First-principles data

Task: estimate the r²SCAN result for Ru on the Si site at the Σ11 (113)[11̄0] symmetric tilt grain boundary in fluorite CoSi₂ (Γ = 1/0.94 atoms/nm²) (remark: not checked against measurements; the solute relaxes over 1 Å off that site).
Answer: minimum segregation energy over all sites, relative to a substitutional site in bulk CoSi₂ (negative if bound) -1.00 eV